First-principles data

formula & system & functional & remark & log10 of the equilibrium site occupancy (fraction of sites) by the intact molecule at 250 °C, neglecting reactions \\
\hline
OH- and NH-terminated β-Si3N4(0001) (6.0 OH/nm², 6.0 NH/nm²) & dicarbonyl(cyclopentadienyl)(ethyl)ruthenium adsorbed, 1.50 nm² supercell, gas pressure 10 Pa & transition-state theory on r²SCAN+rVV10 & not checked against measurements; the slab has a lower form & -7.3 \\
amorphous SiO2 with 4.1 OH/nm² & tetrakis(dimethylamido)hafnium adsorbed on a full inhibitor layer of 1,3-dimethylimidazol-2-ylidene (bound by IMe + H* → C5H9N2*; 0.7 per nm²), 1.45 nm² supercell, gas pressure 10 Pa & transition-state theory on HSE06-D3(BJ)//r²SCAN+rVV10 & not checked against measurements; one patch of a glass that a learned potential made; the slab has a lower form; with estimated vibrations & -6.6 \\